Q: What does r²SCANh give for La2ThN3Cl in R3m?
A: The computed least direct gap is 2.67 eV, the density is 6.85 g/cm³ and the energy above competing phases is 11 meV/atom.

Q: What does HSE06 give for CsInBr3 in Fm-3m?
A: The computed least direct gap is 2.03 eV.

Q: What does HSE06 give for Na3ScI2Br4 in P21/c?
A: The computed least direct gap is 4.01 eV.

Task: estimate the HSE06 result for Re2Cs2Se5 in R-3c.
Answer: computed least direct gap 1.71 eV

Q: What does HSE06 give for Pd2NiS6 in P2_1/c?
A: The computed least direct gap is 1.84 eV.

Q: What does HSE06 give for YSrRbF6 in P-6?
A: The computed least direct gap is 9.26 eV, the density is 4.72 g/cm³ and the energy above competing phases is 44 meV/atom.

Task: estimate the r2SCAN result for AlCdKAs2 in I-4m2.
Answer: computed least direct gap 0.94 eV

Task: estimate the HSE06 result for PbCl2-type SnCl2.
Answer: computed least direct gap 3.48 eV
In experiments on it, the band gap is 3.9 eV.

Q: What does HSE06 give for Ba2TlSbTe4 in C2/m?
A: The computed least direct gap is 1.32 eV.

Task: estimate the HSEsol result for InNaSe2 in I4/mcm.
Answer: computed least direct gap 2.42 eV, density 4.99 g/cm³ and energy above competing phases 22 meV/atom

Task: estimate the r²SCAN+U result for Fe5Na4O10 in P-1.
Answer: computed least direct gap 0.12 eV

Q: What does HSE06 give for Be3RbO2N in Amm2?
A: The computed least direct gap is 2.43 eV.

Task: estimate the PBE0 result for KBF4 in R3m.
Answer: computed least direct gap 10.96 eV, density 2.33 g/cm³ and energy above competing phases 27 meV/atom
When KBF4 (orthorhombic, Pnma) is measured, the density is 2.505 g/cm³ (298 K).

Task: estimate the HSE06 result for La(CN2)Cl in Pnma.
Answer: computed least direct gap 5.03 eV

Q: What does HSE06 give for BiAuCs2 in Pmma?
A: The computed least direct gap is 0.58 eV.

Task: estimate the HSE06 result for BeMgSi2N4 in Pc.
Answer: computed least direct gap 6.62 eV